Calculated properties

| formula | symmetry | case | functional | remark | εs |
|---|---|---|---|---|---|
| MgCaO2 | #166 | -1.6% biaxial strain in the (0001) plane | r2SCAN | - | 12.0 |
| PNO | P32 | - | PBEsol | - | 7.5 |
| Na2CsNbO4 | #121 | - | r2SCAN+D3(BJ) | - | 6.3 |
| Mg4O3S | I-42m | at 12 GPa | r2SCAN | - | 8.6 |
| Rb2LiRhBr6 | P-3m1 | +2% uniaxial strain along [11-20] | PBEsol | - | 8.7 |
| Ag2PbGeCl6 | #146 | - | PBEsol | - | 24.8 |
| ordered Hg0.2Mg0.8S | #119 | - | PBEsol | - | 8.7 |
| Al5P2As3 | I-4m2 | +2% biaxial strain in the (110) plane, other dimensions held | r2SCAN | - | 10.2 |
| CdHgC4N4Se2S2 | #5 | - | PBEsol | - | 5.7 |
| Ti3Si4C7 | R3m | +2% biaxial strain in the (10-10) plane | PBEsol | doubtful | 19.7 |
| Cd2ZnSeTe2 | #119 | - | PBEsol | doubtful | 12.0 |
| Ba6Se3TeS2 | #12 | - | PBEsol | - | 15.3 |